Formula	System	Method	Remark	ω_harm [1/cm]	Anharmonic frequency (Morse estimate) [1/cm]	Harmonic vibrational frequency upon H-to-D isotopic substitution [1/cm]
α-cristobalite SiO2(101) with 4.9 single silanols per nm²	band of the O-H stretch of OH bonded to Si (one mode per cell) at the reacting site before the step O-SiMe3* + BCl3 → O-BCl2* + SiMe3Cl (earlier: SiMe3(NMe2) binds at O-H and loses NMe2 as HNMe2), 1.6 nm² cell	r2SCAN+rVV10	such values missed their lab check in r2SCAN+rVV10	3783	3595	2755